| Crystal | Space group | Theory | Field gradient Vzz (Zn) [×10²¹ V/m²] | Field gradient's asymmetry (Zn) | Quadrupole coupling size (Zn) [MHz] | Highest NQR line (Zn) [MHz] | Field gradient Vzz (Sn) [×10²¹ V/m²] | Field gradient's asymmetry (Sn) |
|---|---|---|---|---|---|---|---|---|
| ZnSnP14 | Pnma | r2SCAN | 2.63 | 0.67 | 7.76 | 2.17 | -19.7 | 0.19 |